| Compound | Space group | Theory | Result |
|---|---|---|---|
| chalcopyrite BeSiAs2 | - | an optimally tuned hybrid (PBE-based, with a spin-orbit correction) | calculated Eg,dir − Eg,fund (OT hybrid functional) 0.02 eV |
| AlBe2AgTe4 | Pmn21 | an optimally tuned hybrid (PBE-based, with a spin-orbit correction) | calculated Eg,dir − Eg,fund (OT hybrid functional) 0.40 eV |
| PdBaO3 | P63/mmc | an optimally tuned hybrid (PBE-based, with a spin-orbit correction) | calculated Eg,dir − Eg,fund (OT hybrid functional) 0.00 eV |
| CdBe4Te5 | P21 | an optimally tuned hybrid (PBE-based, with a spin-orbit correction) | calculated Eg,dir − Eg,fund (OT hybrid functional) 0.34 eV |
| Cs2MnAlC6N6 | Fm-3m | an optimally tuned hybrid (PBE-based, with a spin-orbit correction) | calculated Eg,dir − Eg,fund (OT hybrid functional) 0.27 eV |
| ScH2Br | Pca21 | an optimally tuned hybrid (PBE-based, with a spin-orbit correction) | calculated Eg,dir − Eg,fund (OT hybrid functional) 0.12 eV |
| ordered Ga0.5Al0.5Sb | I-42d | an optimally tuned hybrid (PBE-based, with a spin-orbit correction) | calculated Eg,dir − Eg,fund (OT hybrid functional) 0.14 eV |
| parawollastonite (calcium metasilicate) | P21/c | an optimally tuned hybrid (PBE-based) | calculated Eg,dir − Eg,fund (OT hybrid functional) 0.02 eV; short-range HFX fraction αSR (tuned) 37.1 %; position variance ⟨r²⟩ − ⟨r⟩² of the tuning Wannier function 0.93 Å² |
| cubic PbZrO3 | Pm-3m | an optimally tuned hybrid (PBE-based, with a spin-orbit correction) | calculated Eg,dir − Eg,fund (OT hybrid functional) 0.00 eV |
| ordered Na2CuSb0.5P0.5 | Amm2 | an optimally tuned hybrid (PBE-based, with a spin-orbit correction) | calculated Eg,dir − Eg,fund (OT hybrid functional) 0.14 eV |
| Hf2ON2 | P1 | an optimally tuned hybrid (PBE-based, with a spin-orbit correction) | calculated Eg,dir − Eg,fund (OT hybrid functional) 0.18 eV |
| TiBe4PbO7 | P63mc | an optimally tuned hybrid (PBE-based, with a spin-orbit correction) | calculated Eg,dir − Eg,fund (OT hybrid functional) 0.01 eV |
| ordered Hg0.5Cd0.5SiAs2 | I-4 | an optimally tuned hybrid (PBE-based, with a spin-orbit correction) | calculated Eg,dir − Eg,fund (OT hybrid functional) 0.00 eV |